Computed values

| Crystal | Symmetry | Case | Method | Remark | ΔEf [eV/atom] |
|---|---|---|---|---|---|
| TaNb5C6 | Amm2 | - | r²SCAN | - | -0.3 |
| barium lead cobalt oxide BaPbCo2O6 | P-6m2 | ferromagnetic order | r²SCAN | - | -1.6 |
| TaNb3As2N2 | Cm | - | PET-OMat-S (machine-learned potential) | - | -0.7 |
| potassium bismuth ruthenium oxide K2BiRuO6 | Fm-3m | - | GGA-PBEsol | - | -1.2 |
| La2OsRu2Ni | C2/m | - | MACE-MPA-0 (machine-learned potential) | - | -0.2 |
| lanthanum rhodium palladium germanide La2Rh2PdGe3 | Amm2 | - | r²SCAN | - | -1.0 |
| CsAs4N3O6 | P6/mmm | - | r2SCAN+D3(BJ) | - | -1.1 |
| Ru2CuNiAl4 | P4mm | - | DFT-LDA | - | -0.6 |
| Nb3VO8F4 | Pmm2 | - | GGA-PBEsol | - | -2.8 |
| calcium copper antimonide CaCuSb2 | P4/nmm | - | DFT-LDA | doubtful: it includes the strain energy of another functional's geometry | -0.5 |
| intermetallic Ti3Ag3Au | Cmmm | - | r²SCAN | doubtful: it includes the strain energy of another functional's geometry | -0.1 |
| intermetallic LaBi2 | Cmmm | - | r²SCAN | doubtful: it includes the strain energy of another functional's geometry | -0.8 |